{"compound": "BaMnGe2S6", "space_group": "C2/c", "method": "r²SCAN", "number of 5p electrons per barium atom in filled states": 6.0, "mean energy of the filled barium 5p states measured from the valence band edge [eV]": -12.25, "number of 3d electrons per manganese atom in filled states": 5.3, "mean energy of the filled manganese 3d states measured from the valence band edge [eV]": -2.57, "number of 4s electrons per germanium atom in filled states": 1.2, "mean energy of the filled germanium 4s states measured from the valence band edge [eV]": -10.47}
{"compound": "TeO3", "space_group": "C2/m", "method": "r2SCAN+rVV10 shifted to the HSE06 gap", "long-wavelength refractive index": 1.88, "high-frequency dielectric constant": 3.53, "refractive index at 589 nm": 1.91, "long-wavelength birefringence": 0.093, "optical birefringence at 589 nm": 0.095, "Vd": 35}
{"compound": "PuI2Br", "space_group": "Immm", "method": "r2SCAN+rVV10 shifted to the HSE06 gap", "calculated offset of the absorption onset above the band gap [eV]": 0.81, "threshold energy for direct absorption of 10 per micrometer [eV]": 3.28, "direct absorption coefficient at 589 nm [per μm]": 0.00, "ideal solar conversion efficiency of a 0.5 micron thick PV cell without phonon-assisted absorption [%]": 2.7}
{"compound": "Al2CrO5", "space_group": "Cmcm", "method": "r2SCAN+U", "mean Bader effective charge QB of Al [e]": 2.59, "mean Bader effective charge QB of Cr [e]": 2.09, "mean Bader effective charge QB of O [e]": -1.46}
{"compound": "Mo2Pt9Zn", "space_group": "P4/mmm", "method": "r²SCAN", "incompressibility [GPa]": 258}
{"compound": "La2MnPd3P4", "space_group": "P-4m2", "method": "r²SCAN", "mean Bader effective charge QB of La [e]": 1.64, "mean Bader effective charge QB of Mn [e]": 0.79, "mean Bader effective charge QB of Pd [e]": -0.39, "mean Bader effective charge QB of P [e]": -0.73}
{"compound": "CaRe2O8", "space_group": "P-3m1", "method": "r2SCAN+rVV10", "formation energy from the elements [eV per atom]": -2.16}
{"compound": "La2ZrRh4Ge3", "space_group": "P-4m2", "method": "r²SCAN", "average atomic basin volume of lanthanum from Bader analysis [Å3]": 21.1, "average atomic basin volume of zirconium from Bader analysis [Å3]": 14.9, "average atomic basin volume of rhodium from Bader analysis [Å3]": 20.8, "average atomic basin volume of germanium from Bader analysis [Å3]": 17.5}
{"compound": "Hf2Co3Cu4", "space_group": "Fmmm", "method": "r²SCAN", "absolute local spin moment on Hf including SOC [μB]": 0.15, "absolute local spin moment on Co including SOC [μB]": 1.50, "total spin moment (SOC included) [μB per formula unit]": 3.45}
{"compound": "SrCu4P2", "space_group": "R-3m", "method": "r²SCAN", "strontium electric field gradient (Vzz) [×10²¹ V/m²]": -3.04, "EFG asymmetry (Sr)": 0.00, "Sr NQCC (absolute value) [MHz]": 22.4, "highest ν_NQR(Sr) [MHz]": 3.73, "phosphorus electric field gradient (Vzz) [×10²¹ V/m²]": -0.48, "EFG asymmetry (P)": 0.00}
{"compound": "C8H12Cl6N6O2Sn", "space_group": "P-1", "method": "r2SCAN+rVV10", "formation energy from the elements [eV per atom]": -0.55}
{"compound": "Cu3Cr4S8", "space_group": "R3m", "method": "r²SCAN", "formation energy from the elements [eV per atom]": -0.80}